First-principles data

| compound | case | method | remark | midgap formation energy [eV] | preferred defect charge q with the electron chemical potential at mid-gap [e] |
|---|---|---|---|---|---|
| rhombohedral GeTe | Ti interstitial, with the pure elements as reservoirs | r2SCAN+rVV10 with HSE06 band edges | a lower state may be missing; not checked against measurements | 0.40 | 2 |